Calculated properties

Within r2SCAN+rVV10, a hexagonal MoN(10-11)/hexagonal WB2(10-12) junction is found to have an ideal work of separation of 3.87 J m⁻², a minimum distance across the interface d_min of 1.92 angstrom and a Φ(MoN) − Φ(WB2) of -0.917 eV.

a monoclinic BiVO4(010)/monoclinic TaON(100) junction was studied in r2SCAN+rVV10, where its ideal work of separation equals 1.82 J m⁻², its minimum distance across the interface d_min equals 2.14 angstrom and its interfacial dipole equals -0.442 eV.

a cubic NaBr(100)/orthorhombic Nd2S3(101) junction was studied in r2SCAN+rVV10, where its ideal work of separation equals 0.502 J m⁻², its minimum distance across the interface d_min equals 2.83 angstrom and its interfacial dipole equals -0.441 eV.

Within r2SCAN+rVV10, a face-centered cubic Pt(111)/cubic RbI(110) junction, fit 4 (remark: this method failed a lab check: work of separation) is found to have an ideal work of separation of 0.704 J m⁻².

a face-centered cubic Pt(100)/orthorhombic CaSnO3(010) junction was studied in r2SCAN+rVV10 (remark: this method failed a lab check: work of separation), where its ideal work of separation equals 2.05 J m⁻².

I4/mmm PbF4(001) on Fm-3m MgO(100) was studied in r2SCAN+rVV10, where its ideal work of separation equals 0.738 J m⁻², its minimum distance across the interface d_min equals 1.99 angstrom and its interfacial dipole equals 3.18 eV.

Within r2SCAN+rVV10, a tetragonal Ti5Si4(100)/B3 AlSb(110) junction (remark: this method failed a lab check: work of separation) is found to have an ideal work of separation of 1.90 J m⁻².

a full-Heusler Co2FeAl(100)/cubic BaSnO3(100) junction was studied in r2SCAN+rVV10 (remark: this method failed a lab check: work of separation), where its ideal work of separation equals 3.08 J m⁻².

a cubic BaS(100)/orthorhombic Ba5Sb4(001) junction was studied in r2SCAN+rVV10, where its ideal work of separation equals 0.498 J m⁻², its minimum distance across the interface d_min equals 3.11 angstrom and its interfacial dipole equals 0.254 eV.

Within r2SCAN+rVV10, a rhombohedral GeTe(11-20)/cubic ZnTe(110) junction is found to have an ideal work of separation of 0.649 J m⁻², a minimum distance across the interface d_min of 2.69 angstrom and an interfacial dipole of -0.0272 eV.

Within r2SCAN+rVV10, an α-CaF2(111)/orthorhombic perovskite BaTiO3(100) junction, fit 3 is found to have an ideal work of separation of 0.834 J m⁻², a minimum distance across the interface d_min of 2.00 angstrom and an interfacial dipole of -0.0563 eV.

a rhombohedral Ga2O3(10-11)/β-TeO3(10-11) junction, fit 3 was studied in r2SCAN+rVV10, where its ideal work of separation equals 2.82 J m⁻², its minimum distance across the interface d_min equals 1.84 angstrom and its interfacial dipole equals -1.15 eV.